Simulation summary

| Compound | Space group | Case | Method | Remark | Result | experimental value |
|---|---|---|---|---|---|---|
| CsNiO2 | C2/m, No. 12 | temperature: 300 | DFT-HSE06 | without scattering by spins | lattice thermal conductivity in its best direction at 300 K by the Boltzmann equation in HSE06 9.45 W/(m K); mean lattice thermal conductivity with one isotope of each element at 300 K by the Boltzmann equation in HSE06 3.79 W/(m K); lattice thermal conductivity along a at 300 K by the Boltzmann equation in HSE06 0.82 W/(m K); lattice thermal conductivity along b at 300 K by the Boltzmann equation in HSE06 0.70 W/(m K); lattice thermal conductivity along c at 300 K by the Boltzmann equation in HSE06 9.45 W/(m K) | - |
| Y2O2S (yttrium oxysulphide) | P63/mmc, No. 194 | - | DFT-HSE06 | - | lattice thermal conductivity in its best direction at 300 K by the Boltzmann equation in HSE06 16.47 W/(m K) | - |
| ScCuZnP2 | P3m1, No. 156 | temperature: 300 | DFT-HSE06 | - | lattice thermal conductivity in its best direction at 300 K by the Boltzmann equation in HSE06 4.83 W/(m K); mean lattice thermal conductivity with one isotope of each element at 300 K by the Boltzmann equation in HSE06 4.30 W/(m K); share of the heat-carrying phonons' scattering that is by four-phonon collisions at 300 K by the Boltzmann equation in HSE06 13.5 %; free path beyond which half of the heat is carried at 300 K by the Boltzmann equation in HSE06 29.2 nm; lattice thermal conductivity along a at 300 K by the Boltzmann equation in HSE06 4.83 W/(m K); lattice thermal conductivity along b at 300 K by the Boltzmann equation in HSE06 4.83 W/(m K) | - |
| GaCrVO4F | C2/m, No. 12 | temperature: 300 | DFT-HSE06 | without scattering by spins | lattice thermal conductivity in its best direction at 300 K by the Boltzmann equation in HSE06 43.07 W/(m K); mean lattice thermal conductivity with one isotope of each element at 300 K by the Boltzmann equation in HSE06 23.02 W/(m K); lattice thermal conductivity along a at 300 K by the Boltzmann equation in HSE06 13.96 W/(m K); lattice thermal conductivity along b at 300 K by the Boltzmann equation in HSE06 43.07 W/(m K); lattice thermal conductivity along c at 300 K by the Boltzmann equation in HSE06 11.31 W/(m K) | - |
| LaScP2O2N4 | C2/c, No. 15 | temperature: 300 | DFT-HSE06 | - | lattice thermal conductivity in its best direction at 300 K by the Boltzmann equation in HSE06 12.93 W/(m K); mean lattice thermal conductivity with one isotope of each element at 300 K by the Boltzmann equation in HSE06 9.52 W/(m K); share of the heat-carrying phonons' scattering that is by four-phonon collisions at 300 K by the Boltzmann equation in HSE06 3.9 %; free path beyond which half of the heat is carried at 300 K by the Boltzmann equation in HSE06 77.5 nm; lattice thermal conductivity along a at 300 K by the Boltzmann equation in HSE06 9.70 W/(m K); lattice thermal conductivity along b at 300 K by the Boltzmann equation in HSE06 5.90 W/(m K) | - |
| Rb3ScTe3 | C2/m, No. 12 | temperature: 300 | DFT-HSE06 | - | lattice thermal conductivity in its best direction at 300 K by the Boltzmann equation in HSE06 0.39 W/(m K); mean lattice thermal conductivity with one isotope of each element at 300 K by the Boltzmann equation in HSE06 0.31 W/(m K); share of the heat-carrying phonons' scattering that is by four-phonon collisions at 300 K by the Boltzmann equation in HSE06 20.1 %; free path beyond which half of the heat is carried at 300 K by the Boltzmann equation in HSE06 11.9 nm; lattice thermal conductivity along a at 300 K by the Boltzmann equation in HSE06 0.38 W/(m K); lattice thermal conductivity along b at 300 K by the Boltzmann equation in HSE06 0.27 W/(m K) | - |
| WMo3S8 | P63/mmc, No. 194 | temperature: 300 | HSE06+D3 | - | lattice thermal conductivity in its best direction at 300 K by the Boltzmann equation in HSE06 72.67 W/(m K); mean lattice thermal conductivity with one isotope of each element at 300 K by the Boltzmann equation in HSE06 57.28 W/(m K); share of the heat-carrying phonons' scattering that is by four-phonon collisions at 300 K by the Boltzmann equation in HSE06 1.3 %; free path beyond which half of the heat is carried at 300 K by the Boltzmann equation in HSE06 197.3 nm; lattice thermal conductivity along a at 300 K by the Boltzmann equation in HSE06 72.67 W/(m K); lattice thermal conductivity along b at 300 K by the Boltzmann equation in HSE06 72.67 W/(m K) | - |
| chalcopyrite zinc germanium nitride | - | temperature: 300, grain: 20 | DFT-HSE06 | - | lattice thermal conductivity in its best direction at 300 K by the Boltzmann equation in HSE06 70.49 W/(m K); mean lattice thermal conductivity with one isotope of each element at 300 K by the Boltzmann equation in HSE06 71.64 W/(m K); share of the heat-carrying phonons' scattering that is by four-phonon collisions at 300 K by the Boltzmann equation in HSE06 3.4 %; free path beyond which half of the heat is carried at 300 K by the Boltzmann equation in HSE06 310.0 nm; lattice thermal conductivity along a at 300 K by the Boltzmann equation in HSE06 62.82 W/(m K); lattice thermal conductivity along b at 300 K by the Boltzmann equation in HSE06 62.82 W/(m K) | - |
| NiGeO3 | C2/m, No. 12 | temperature: 300 | DFT-HSE06 | without scattering by spins | lattice thermal conductivity in its best direction at 300 K by the Boltzmann equation in HSE06 32.21 W/(m K); mean lattice thermal conductivity with one isotope of each element at 300 K by the Boltzmann equation in HSE06 21.72 W/(m K); lattice thermal conductivity along a at 300 K by the Boltzmann equation in HSE06 10.57 W/(m K); lattice thermal conductivity along b at 300 K by the Boltzmann equation in HSE06 32.21 W/(m K); lattice thermal conductivity along c at 300 K by the Boltzmann equation in HSE06 21.11 W/(m K) | - |
| Ca5Si2N6 | C2/m, No. 12 | temperature: 300 | DFT-HSE06 | - | lattice thermal conductivity in its best direction at 300 K by the Boltzmann equation in HSE06 2.42 W/(m K); mean lattice thermal conductivity with one isotope of each element at 300 K by the Boltzmann equation in HSE06 1.96 W/(m K); share of the heat-carrying phonons' scattering that is by four-phonon collisions at 300 K by the Boltzmann equation in HSE06 14.7 %; free path beyond which half of the heat is carried at 300 K by the Boltzmann equation in HSE06 2.3 nm; lattice thermal conductivity along a at 300 K by the Boltzmann equation in HSE06 2.32 W/(m K); lattice thermal conductivity along b at 300 K by the Boltzmann equation in HSE06 1.60 W/(m K) | - |
| MgCdSi2As4 | I-4 | - | DFT-HSE06 | - | lattice thermal conductivity in its best direction at 300 K by the Boltzmann equation in HSE06 10.95 W/(m K) | - |
| 3C-aluminum nitride | - | temperature: 300, grain: 20 | DFT-HSE06 | - | lattice thermal conductivity in its best direction at 300 K by the Boltzmann equation in HSE06 313.63 W/(m K); mean lattice thermal conductivity with one isotope of each element at 300 K by the Boltzmann equation in HSE06 313.95 W/(m K); share of the heat-carrying phonons' scattering that is by four-phonon collisions at 300 K by the Boltzmann equation in HSE06 2.0 %; free path beyond which half of the heat is carried at 300 K by the Boltzmann equation in HSE06 168.3 nm; lattice thermal conductivity along a at 300 K by the Boltzmann equation in HSE06 313.63 W/(m K); lattice thermal conductivity along b at 300 K by the Boltzmann equation in HSE06 313.63 W/(m K) | AlN (2H, P63mc): thermal conductivity = 2.85 W/(cm K) |
| HfZrTa2O9 | Pm, No. 6 | - | DFT-HSE06 | - | lattice thermal conductivity in its best direction at 300 K by the Boltzmann equation in HSE06 14.30 W/(m K) | - |
| ilmenite potassium metaantimonate | - | temperature: 300 | DFT-HSE06 | - | lattice thermal conductivity in its best direction at 300 K by the Boltzmann equation in HSE06 8.47 W/(m K); mean lattice thermal conductivity with one isotope of each element at 300 K by the Boltzmann equation in HSE06 6.47 W/(m K); share of the heat-carrying phonons' scattering that is by four-phonon collisions at 300 K by the Boltzmann equation in HSE06 6.4 %; free path beyond which half of the heat is carried at 300 K by the Boltzmann equation in HSE06 36.1 nm; lattice thermal conductivity along a at 300 K by the Boltzmann equation in HSE06 8.47 W/(m K); lattice thermal conductivity along b at 300 K by the Boltzmann equation in HSE06 8.47 W/(m K) | - |
| Mg4SiS6 | Cc, No. 9 | - | DFT-HSE06 | - | lattice thermal conductivity in its best direction at 300 K by the Boltzmann equation in HSE06 1.53 W/(m K) | - |
| θ-aluminum oxide | C2/m, No. 12 | temperature: 300, grain: 1 | DFT-HSE06 | - | lattice thermal conductivity in its best direction at 300 K by the Boltzmann equation in HSE06 47.81 W/(m K); mean lattice thermal conductivity with one isotope of each element at 300 K by the Boltzmann equation in HSE06 36.64 W/(m K); share of the heat-carrying phonons' scattering that is by four-phonon collisions at 300 K by the Boltzmann equation in HSE06 3.3 %; free path beyond which half of the heat is carried at 300 K by the Boltzmann equation in HSE06 49.7 nm; lattice thermal conductivity along a at 300 K by the Boltzmann equation in HSE06 27.34 W/(m K); lattice thermal conductivity along b at 300 K by the Boltzmann equation in HSE06 47.81 W/(m K) | Al2O3 (corundum, R-3c): thermal conductivity = 30 W/(m K) (in the basal plane, 298 K) |
| MgGeN2 (magnesium germanium nitride) | I-42d, No. 122 | temperature: 300, grain: 20 | DFT-HSE06 | - | lattice thermal conductivity in its best direction at 300 K by the Boltzmann equation in HSE06 72.50 W/(m K); mean lattice thermal conductivity with one isotope of each element at 300 K by the Boltzmann equation in HSE06 76.95 W/(m K); share of the heat-carrying phonons' scattering that is by four-phonon collisions at 300 K by the Boltzmann equation in HSE06 1.8 %; free path beyond which half of the heat is carried at 300 K by the Boltzmann equation in HSE06 198.3 nm; lattice thermal conductivity along a at 300 K by the Boltzmann equation in HSE06 67.03 W/(m K); lattice thermal conductivity along b at 300 K by the Boltzmann equation in HSE06 67.03 W/(m K) | - |
| Zn2TaN3 | Cmc21, No. 36 | - | DFT-HSE06 | - | lattice thermal conductivity in its best direction at 300 K by the Boltzmann equation in HSE06 24.01 W/(m K) | - |
| Y5Bi2O6F9 | Pc | temperature: 300 | DFT-HSE06 | - | lattice thermal conductivity in its best direction at 300 K by the Boltzmann equation in HSE06 1.72 W/(m K); mean lattice thermal conductivity with one isotope of each element at 300 K by the Boltzmann equation in HSE06 1.33 W/(m K); share of the heat-carrying phonons' scattering that is by four-phonon collisions at 300 K by the Boltzmann equation in HSE06 9.9 %; free path beyond which half of the heat is carried at 300 K by the Boltzmann equation in HSE06 5.0 nm; lattice thermal conductivity along a at 300 K by the Boltzmann equation in HSE06 1.15 W/(m K); lattice thermal conductivity along b at 300 K by the Boltzmann equation in HSE06 1.16 W/(m K) | - |
| MgCo2V2O8 | C2/m | temperature: 300 | DFT-HSE06 | without scattering by spins | lattice thermal conductivity in its best direction at 300 K by the Boltzmann equation in HSE06 6.38 W/(m K); mean lattice thermal conductivity with one isotope of each element at 300 K by the Boltzmann equation in HSE06 5.71 W/(m K); lattice thermal conductivity along a at 300 K by the Boltzmann equation in HSE06 5.73 W/(m K); lattice thermal conductivity along b at 300 K by the Boltzmann equation in HSE06 5.00 W/(m K); lattice thermal conductivity along c at 300 K by the Boltzmann equation in HSE06 6.25 W/(m K) | - |
| Be2SeS | I-42d, No. 122 | temperature: 300 | DFT-HSE06 | - | lattice thermal conductivity in its best direction at 300 K by the Boltzmann equation in HSE06 65.07 W/(m K); mean lattice thermal conductivity with one isotope of each element at 300 K by the Boltzmann equation in HSE06 74.59 W/(m K); share of the heat-carrying phonons' scattering that is by four-phonon collisions at 300 K by the Boltzmann equation in HSE06 3.5 %; free path beyond which half of the heat is carried at 300 K by the Boltzmann equation in HSE06 275.6 nm; lattice thermal conductivity along a at 300 K by the Boltzmann equation in HSE06 57.12 W/(m K); lattice thermal conductivity along b at 300 K by the Boltzmann equation in HSE06 57.12 W/(m K) | - |
| hexagonal InGaO3 | P63/mmc, No. 194 | temperature: 300 | DFT-HSE06 | - | lattice thermal conductivity in its best direction at 300 K by the Boltzmann equation in HSE06 22.26 W/(m K); mean lattice thermal conductivity with one isotope of each element at 300 K by the Boltzmann equation in HSE06 21.52 W/(m K); share of the heat-carrying phonons' scattering that is by four-phonon collisions at 300 K by the Boltzmann equation in HSE06 3.5 %; free path beyond which half of the heat is carried at 300 K by the Boltzmann equation in HSE06 95.7 nm; lattice thermal conductivity along a at 300 K by the Boltzmann equation in HSE06 22.26 W/(m K); lattice thermal conductivity along b at 300 K by the Boltzmann equation in HSE06 22.26 W/(m K) | - |
| KTl2La3Se6 | P-3m1 | temperature: 300 | DFT-HSE06 | - | lattice thermal conductivity in its best direction at 300 K by the Boltzmann equation in HSE06 1.34 W/(m K); mean lattice thermal conductivity with one isotope of each element at 300 K by the Boltzmann equation in HSE06 1.07 W/(m K); share of the heat-carrying phonons' scattering that is by four-phonon collisions in HSE06 at 300 K 18 %; free path beyond which half of the heat is carried at 300 K by the Boltzmann equation in HSE06 5.3 nm; lattice thermal conductivity along a at 300 K by the Boltzmann equation in HSE06 1.34 W/(m K); lattice thermal conductivity along b at 300 K by the Boltzmann equation in HSE06 1.34 W/(m K) | - |
| Ac2O3 | C2/m | temperature: 300 | DFT-HSE06 | - | lattice thermal conductivity in its best direction at 300 K by the Boltzmann equation in HSE06 1.58 W/(m K); mean lattice thermal conductivity with one isotope of each element at 300 K by the Boltzmann equation in HSE06 1.32 W/(m K); share of the heat-carrying phonons' scattering that is by four-phonon collisions at 300 K by the Boltzmann equation in HSE06 20.8 %; free path beyond which half of the heat is carried at 300 K by the Boltzmann equation in HSE06 4.2 nm; lattice thermal conductivity along a at 300 K by the Boltzmann equation in HSE06 1.08 W/(m K); lattice thermal conductivity along b at 300 K by the Boltzmann equation in HSE06 1.58 W/(m K) | - |
| BaNiO3 | P63cm | temperature: 300 | DFT-HSE06 | - | lattice thermal conductivity in its best direction at 300 K by the Boltzmann equation in HSE06 37.56 W/(m K); mean lattice thermal conductivity with one isotope of each element at 300 K by the Boltzmann equation in HSE06 15.73 W/(m K); share of the heat-carrying phonons' scattering that is by four-phonon collisions at 300 K by the Boltzmann equation in HSE06 8.6 %; free path beyond which half of the heat is carried at 300 K by the Boltzmann equation in HSE06 17.9 nm; lattice thermal conductivity along a at 300 K by the Boltzmann equation in HSE06 2.29 W/(m K); lattice thermal conductivity along b at 300 K by the Boltzmann equation in HSE06 2.29 W/(m K) | - |
| NaCaTmS3 | Imm2, No. 44 | temperature: 300 | DFT-HSE06 | - | lattice thermal conductivity in its best direction at 300 K by the Boltzmann equation in HSE06 7.00 W/(m K); mean lattice thermal conductivity with one isotope of each element at 300 K by the Boltzmann equation in HSE06 5.28 W/(m K); share of the heat-carrying phonons' scattering that is by four-phonon collisions at 300 K by the Boltzmann equation in HSE06 11.5 %; free path beyond which half of the heat is carried at 300 K by the Boltzmann equation in HSE06 44.1 nm; lattice thermal conductivity along a at 300 K by the Boltzmann equation in HSE06 5.57 W/(m K); lattice thermal conductivity along b at 300 K by the Boltzmann equation in HSE06 7.00 W/(m K) | - |
| Ag2AuIrS4 | Pbam, No. 55 | temperature: 300 | DFT-HSE06 | - | lattice thermal conductivity in its best direction at 300 K by the Boltzmann equation in HSE06 17.13 W/(m K); mean lattice thermal conductivity with one isotope of each element at 300 K by the Boltzmann equation in HSE06 9.84 W/(m K); share of the heat-carrying phonons' scattering that is by four-phonon collisions at 300 K by the Boltzmann equation in HSE06 18.1 %; free path beyond which half of the heat is carried at 300 K by the Boltzmann equation in HSE06 38.5 nm; lattice thermal conductivity along a at 300 K by the Boltzmann equation in HSE06 7.34 W/(m K); lattice thermal conductivity along b at 300 K by the Boltzmann equation in HSE06 4.60 W/(m K) | - |
| Lu2MoO6 | C2/c | - | DFT-HSE06 | - | lattice thermal conductivity in its best direction at 300 K by the Boltzmann equation in HSE06 2.78 W/(m K) | - |
| GaO | Imm2 | temperature: 300 | DFT-HSE06 | - | lattice thermal conductivity in its best direction at 300 K by the Boltzmann equation in HSE06 48.30 W/(m K); mean lattice thermal conductivity with one isotope of each element at 300 K by the Boltzmann equation in HSE06 37.40 W/(m K); share of the heat-carrying phonons' scattering that is by four-phonon collisions at 300 K by the Boltzmann equation in HSE06 7.9 %; free path beyond which half of the heat is carried at 300 K by the Boltzmann equation in HSE06 87.1 nm; lattice thermal conductivity along a at 300 K by the Boltzmann equation in HSE06 48.30 W/(m K); lattice thermal conductivity along b at 300 K by the Boltzmann equation in HSE06 26.36 W/(m K) | - |
| CaAs2O6 | P63/mcm, No. 193 | temperature: 300 | DFT-HSE06 | - | lattice thermal conductivity in its best direction at 300 K by the Boltzmann equation in HSE06 25.95 W/(m K); mean lattice thermal conductivity with one isotope of each element at 300 K by the Boltzmann equation in HSE06 20.10 W/(m K); share of the heat-carrying phonons' scattering that is by four-phonon collisions at 300 K by the Boltzmann equation in HSE06 3.6 %; free path beyond which half of the heat is carried at 300 K by the Boltzmann equation in HSE06 57.4 nm; lattice thermal conductivity along a at 300 K by the Boltzmann equation in HSE06 25.95 W/(m K); lattice thermal conductivity along b at 300 K by the Boltzmann equation in HSE06 25.95 W/(m K) | - |
| Cu2CdGeSe2S2 | C2, No. 5 | temperature: 300 | DFT-HSE06 | - | lattice thermal conductivity in its best direction at 300 K by the Boltzmann equation in HSE06 4.05 W/(m K); mean lattice thermal conductivity with one isotope of each element at 300 K by the Boltzmann equation in HSE06 3.95 W/(m K); share of the heat-carrying phonons' scattering that is by four-phonon collisions at 300 K by the Boltzmann equation in HSE06 14.6 %; free path beyond which half of the heat is carried at 300 K by the Boltzmann equation in HSE06 142.3 nm; lattice thermal conductivity along a at 300 K by the Boltzmann equation in HSE06 3.75 W/(m K); lattice thermal conductivity along b at 300 K by the Boltzmann equation in HSE06 4.03 W/(m K) | - |
| SrAlGeO3(BO3) | R-3, No. 148 | - | DFT-HSE06 | - | lattice thermal conductivity in its best direction at 300 K by the Boltzmann equation in HSE06 11.47 W/(m K) | - |